Calculated properties

Q: What does r²SCAN give for CsRbK<sub>2</sub>Sr<sub>4</sub>Bi<sub>4</sub> (I4mm, tetragonal) (-0.8% biaxial strain parallel to (001))?
A: The hole effective mass (harmonic mean over directions) is 0.859 m_e, the optical transition energy (median) is 3.335 eV, the strain energy is 0.505 meV per atom and the avg. in-plane stress (+ = tension) is -0.185 GPa.